crystal, system, theory, remark, gain of s electrons in the atom's sphere (relative to the same atom without the defect)
amorphous In-Ga-Zn-O (In:Ga:Zn = 5:1:6), "In atom (with a share of the trapped electrons; neighbours O at 2.15, 2.18, 2.20, 2.27 and 2.31 Å; nearest metal Zn at 2.62 Å; 2.53 Å from the defect) at interstitial H (charge -1; as a hydroxyl; nearest metals Ga at 2.4 Å, In at 2.5 Å, Ga at 2.5 Å, Zn at 2.6 Å and Zn at 2.6 Å)", r2SCAN, "a learned potential made the glass; it may ionize in a larger cell; metals trap two of the electrons, and in HSE06 such forms are almost never as stable as charge +1; includes a lasting rearrangement of the glass", 0.08
a-Ga-Zn-O (cation ratio Ga:Zn = 5:1), "Ga atom (with a share of the trapped electrons; neighbours O at 1.85, 1.90 and 1.95 Å; nearest metal Ga at 2.39 Å; 1.49 Å from the defect) at an O vacancy (charge 0; the missing O was bonded to 3 Ga; nearest metals Ga at 1.5 Å, Ga at 1.6 Å, Ga at 2.8 Å, Ga at 3.1 Å and Ga at 3.7 Å)", r2SCAN, a learned potential made the glass, 0.10
a-In-Ga-O (cation ratio In:Ga = 1:1), "In atom (with a share of the trapped electrons; neighbours O at 2.18, 2.20, 2.27 and 2.33 Å; nearest metal Ga at 2.60 Å; 2.45 Å from the defect) at interstitial H (charge -1; as a hydroxyl; nearest metals In at 2.4 Å, Ga at 2.6 Å, In at 2.8 Å, Ga at 3.1 Å and Ga at 3.3 Å)", r2SCAN, "a learned potential made the glass; metals trap two of the electrons, and in HSE06 such forms are almost never as stable as charge +1", 0.11
amorphous In-Ga-Zn oxide (In:Ga:Zn = 2:3:1), "In atom (with a share of the trapped electrons; neighbours O at 2.12, 2.19, 2.21 and 2.49 Å; nearest metal In at 2.70 Å; 3.76 Å from the defect) at interstitial H (charge -1; as a hydroxyl; nearest metals Ga at 2.4 Å, Ga at 2.5 Å, In at 2.6 Å, Ga at 2.8 Å and In at 3.2 Å)", r2SCAN, "a learned potential made the glass; the structure isn't a minimum in HSE06; metals trap two of the electrons, and in HSE06 such forms are almost never as stable as charge +1", 0.13